NbTiC (R3m) | PBEsol | B$_0$ 183 GPa
Bi$_2$Na$_2$O$_2$SSe (P4mm) | r2SCAN+D3(BJ) (remark: without LO-TO splitting) | highest-frequency Γ mode without LO–TO splitting 456 cm^-1
CdZn3Se3Te (P3m1) | DD-RSH-CAM | calculated direct gap E$_g$,dir 1.788 eV
wurtzite GaN, +2.4% uniaxial strain along [1-100], other dimensions held | SOGGA11 | calculated direct gap E$_g$,dir 1.899 eV [experimental value: unstrained GaN (2H, P63mc): band gap 3.39 eV (300 K)]